First-principles data

Crystal & Symmetry & System & Theory & Defect acceptor level above the valence band edge [eV] & Deepest defect level measured from the nearest band edge [eV] \\
\hline
Al2RhV3O12 & C2/m & Ge on V's site & r2SCAN, against HSE06's band edges & 1.43 & 1.43 \\